Computed values

crystal  symmetry  case  experimental value  theory  remark  electron effective mass [m₀]
NiWO4  P2/c  -1.2% uniaxial strain along [001]  -  DFT-PBEsol  -  0.89
GeBi<sub>3</sub>SbS<sub>7</sub>  #156  -  -  rVV10  -  0.23
VLuS<sub>4</sub>  #141  -1% uniaxial strain along [110]  -  DFT-PBEsol  -  0.50
ordered GaP<sub>0.4</sub>As<sub>0.6</sub>  #160  +2.25% uniaxial strain along [11-20], other dimensions held  -  DFT-PBEsol  -  0.05
MgGeO<sub>2</sub>  #99  at 6 GPa  -  GLLB-SC  -  0.51
Al<sub>2</sub>YLaO<sub>6</sub>  #155  +3.6% uniaxial strain along [11-20], other dimensions held  -  DFT-r2SCAN  doubtful: two programs disagree under PBEsol  1.13
Ti<sub>2</sub>BiKO<sub>6</sub>  #225  at 6 GPa  -  DFT-r2SCAN  -  0.30
InGa2AlSb4  Pmm2  -  -  DFT-r2SCAN  -  0.04
ReO3-type WO<sub>3</sub>  -  -  WO3 (P21/c): electron mass 0.9 m_e (298 K, approximate value)  DFT-PBE  doubtful  0.24
In<sub>4</sub>BP<sub>5</sub>  #8  -  -  DFT-r2SCAN  -  0.32
HfGeO<sub>4</sub>  #115  at 4 GPa  -  DFT-r2SCAN  -  0.28
Pt<sub>2</sub>CsSe<sub>3</sub>  #166  -1% biaxial strain in the (10-10) plane  -  DFT (LDA)  doubtful  0.34
Na3As-type Na<sub>3</sub>Sb  -  -1.5% biaxial strain in the (0001) plane  -  WC  -  0.07
SiSn  F-43m  +1% uniaxial strain along [111]  -  rSCAN  -  0.14
ScSbSe<sub>3</sub>  -  2D sheet  -  DFT-r2SCAN  -  0.26
Al<sub>2</sub>Ga<sub>3</sub>InP<sub>6</sub>  #8  -  -  revTPSS  doubtful  0.22